Computed values

* GeSi2C2Sn (I-4m2, No. 119), Bi atom occupying a Sn lattice site, sublattice concentration 1/5: revTPSS density of electronic states g(E) within roughly 0.4 eV on either side of the Fermi level 0.160 states/eV per atom
* Sb2Te3 (Immm), Bi substituting for Te (site 2 of 4), 16.7% Bi: r2SCAN+rVV10 density of electronic states g(E) within roughly 0.4 eV on either side of the Fermi level 0.493 states/eV per atom